According to DFT (r2SCAN), interstitial He in Zr5Ga3 in P63/mcm has a binding energy for single-He insertion of -1.77 eV, a volume occupied by a single inserted He atom of 5.0 Å^3 and a change in total magnetic moment of the cell on adding one He atom of -0.16 Bohr magnetons.

At the DFT (r2SCAN) level, helium at an interstitial site in Zr3O3N2 in Cmc2_1 shows a binding energy for single-He insertion of -0.30 eV, a volume occupied by a single inserted He atom of 0.8 Å^3 and a change in total magnetic moment of the cell on adding one He atom of 0.00 Bohr magnetons.

According to DFT (r2SCAN), helium at an interstitial site in Al3C3N7 in R3 (remark: in a cell of 26 atoms) has a binding energy for single-He insertion of -0.03 eV and a volume occupied by a single inserted He atom of 0.7 Å^3.

According to DFT (r2SCAN), helium at an interstitial site in 2H-TaNaS2 has a binding energy for single-He insertion of -0.98 eV, a volume occupied by a single inserted He atom of 6.0 Å^3 and a change in total magnetic moment of the cell on adding one He atom of 0.00 Bohr magnetons.

According to DFT (r2SCAN), helium at an interstitial site in spinel hafnium(IV) nitride has a binding energy for single-He insertion of -1.40 eV, a volume occupied by a single inserted He atom of 2.3 Å^3 and a change in total magnetic moment of the cell on adding one He atom of 0.00 Bohr magnetons.

According to DFT (r2SCAN), interstitial He in Sc8ThGe2S8 in Cmcm has a binding energy for single-He insertion of -1.51 eV, a volume occupied by a single inserted He atom of 7.1 Å^3 and a change in total magnetic moment of the cell on adding one He atom of 0.00 Bohr magnetons.

At the DFT (r2SCAN) level, interstitial He in ScHf2Ti6N11 in Cm shows a binding energy for single-He insertion of -0.83 eV, a volume occupied by a single inserted He atom of 1.9 Å^3 and a change in total magnetic moment of the cell on adding one He atom of 0.00 Bohr magnetons.

According to DFT (r2SCAN), interstitial He in La2Th6PaS10 in C2/m has a binding energy for single-He insertion of -0.23 eV, a volume occupied by a single inserted He atom of 2.6 Å^3 and a change in total magnetic moment of the cell on adding one He atom of 0.00 Bohr magnetons.

According to DFT (r2SCAN), helium at an interstitial site in LaO3 in Cmcm has a binding energy for single-He insertion of -1.18 eV, a volume occupied by a single inserted He atom of 10.6 Å^3 and a change in total magnetic moment of the cell on adding one He atom of 0.00 Bohr magnetons.

According to DFT (r2SCAN), helium at an interstitial site in MAX-phase Hf2GeC has a binding energy for single-He insertion of -2.75 eV, a volume occupied by a single inserted He atom of 8.3 Å^3 and a change in total magnetic moment of the cell on adding one He atom of 0.00 Bohr magnetons.

At the DFT (r2SCAN) level, helium at an interstitial site in Ni4Ge3P9 in R-3 shows a binding energy for single-He insertion of -0.17 eV, a volume occupied by a single inserted He atom of 1.0 Å^3 and a change in total magnetic moment of the cell on adding one He atom of 0.00 Bohr magnetons.

At the DFT (r2SCAN) level, helium at an interstitial site in Ga4Nb9C8 in R-3m shows a binding energy for single-He insertion of -1.34 eV, a volume occupied by a single inserted He atom of 2.4 Å^3 and a change in total magnetic moment of the cell on adding one He atom of 0.00 Bohr magnetons.

According to DFT (r2SCAN), helium at an interstitial site in Ti6Zr2N8Te in Cmmm (remark: in a cell of 34 atoms) has a binding energy for single-He insertion of -0.28 eV and a volume occupied by a single inserted He atom of 0.5 Å^3.

At the DFT (r2SCAN) level, interstitial He in M'-YTaO4 in P2/c shows a binding energy for single-He insertion of -1.03 eV, a volume occupied by a single inserted He atom of 2.6 Å^3 and a change in total magnetic moment of the cell on adding one He atom of 0.00 Bohr magnetons.

According to DFT (r2SCAN), helium at an interstitial site in Zr4BaN6 in P2_1/m has a binding energy for single-He insertion of -0.25 eV, a volume occupied by a single inserted He atom of 1.5 Å^3 and a change in total magnetic moment of the cell on adding one He atom of 0.00 Bohr magnetons.

At the DFT (r2SCAN) level, helium at an interstitial site in Ni15Sc6Si7 in R-3m shows a binding energy for single-He insertion of -1.08 eV, a volume occupied by a single inserted He atom of 2.4 Å^3 and a change in total magnetic moment of the cell on adding one He atom of -0.41 Bohr magnetons.

At the DFT (r2SCAN) level, helium at an interstitial site in Nb2Ta7NaC9 in P4/mmm shows a binding energy for single-He insertion of -0.98 eV, a volume occupied by a single inserted He atom of 2.8 Å^3 and a change in total magnetic moment of the cell on adding one He atom of 0.00 Bohr magnetons.

At the revTPSS level, helium at an interstitial site in AlNbSc2C2 in P6_3/mmc (remark: in a cell of 36 atoms) shows a binding energy for single-He insertion of -1.03 eV and a volume occupied by a single inserted He atom of 2.8 Å^3.

At the DFT (r2SCAN) level, interstitial He in SrVSi2O6 in C2/c (remark: in a cell of 20 atoms) shows a binding energy for single-He insertion of -1.08 eV and a volume occupied by a single inserted He atom of 3.3 Å^3.

At the DFT (r2SCAN) level, helium at an interstitial site in Hf3Y2N6 in C2/m shows a binding energy for single-He insertion of -0.50 eV, a volume occupied by a single inserted He atom of 1.5 Å^3 and a change in total magnetic moment of the cell on adding one He atom of 0.00 Bohr magnetons.

According to DFT (r2SCAN), interstitial He in La5N4H in C2/m has a binding energy for single-He insertion of -1.13 eV, a volume occupied by a single inserted He atom of 6.2 Å^3 and a change in total magnetic moment of the cell on adding one He atom of 0.00 Bohr magnetons.

According to DFT (r2SCAN), helium at an interstitial site in Zr5Si2P2 in Cmce has a binding energy for single-He insertion of -2.25 eV, a volume occupied by a single inserted He atom of 5.5 Å^3 and a change in total magnetic moment of the cell on adding one He atom of 0.00 Bohr magnetons.

According to DFT (r2SCAN), helium at an interstitial site in Ta4Ca2C5 in P-3m1 has a binding energy for single-He insertion of -1.26 eV, a volume occupied by a single inserted He atom of 4.8 Å^3 and a change in total magnetic moment of the cell on adding one He atom of 0.00 Bohr magnetons.

At the DFT (r2SCAN) level, helium at an interstitial site in Pd6TaNa in P4/mmm shows a binding energy for single-He insertion of -2.14 eV, a volume occupied by a single inserted He atom of 9.5 Å^3 and a change in total magnetic moment of the cell on adding one He atom of 0.00 Bohr magnetons.

At the DFT (r2SCAN) level, helium at an interstitial site in beta-silicon nitride in P6_3/m shows a binding energy for single-He insertion of -0.46 eV, a volume occupied by a single inserted He atom of 0.7 Å^3 and a change in total magnetic moment of the cell on adding one He atom of 0.00 Bohr magnetons.

At the DFT (r2SCAN) level, helium at an interstitial site in Ga6CuNi3 in P3m1 (remark: in a cell of 30 atoms) shows a binding energy for single-He insertion of -1.33 eV and a volume occupied by a single inserted He atom of 5.3 Å^3.

At the DFT (r2SCAN) level, helium at an interstitial site in Y2CSe in P6_3/mmc shows a binding energy for single-He insertion of -1.57 eV, a volume occupied by a single inserted He atom of 4.8 Å^3 and a change in total magnetic moment of the cell on adding one He atom of 0.00 Bohr magnetons.

At the DFT (r2SCAN) level, interstitial He in Ta6S in C2/c (remark: in a cell of 28 atoms) shows a binding energy for single-He insertion of -2.95 eV and a volume occupied by a single inserted He atom of 6.0 Å^3.

According to DFT (r2SCAN), helium at an interstitial site in Hf7CaS12 in C2 has a binding energy for single-He insertion of -0.25 eV, a volume occupied by a single inserted He atom of 10.7 Å^3 and a change in total magnetic moment of the cell on adding one He atom of 0.00 Bohr magnetons.

At the DFT (r2SCAN) level, helium at an interstitial site in Al11Pd8 in P3m1 (remark: in a cell of 19 atoms) shows a binding energy for single-He insertion of -1.17 eV and a volume occupied by a single inserted He atom of 4.2 Å^3.

According to DFT (r2SCAN), helium at an interstitial site in Sc4Sr3O9 in R3 has a binding energy for single-He insertion of -0.63 eV, a volume occupied by a single inserted He atom of 3.0 Å^3 and a change in total magnetic moment of the cell on adding one He atom of 0.00 Bohr magnetons.

At the DFT (r2SCAN) level, interstitial He in KSc6Zr2N9 in P-3m1 (remark: in a cell of 54 atoms) shows a binding energy for single-He insertion of -1.20 eV and a volume occupied by a single inserted He atom of 3.5 Å^3.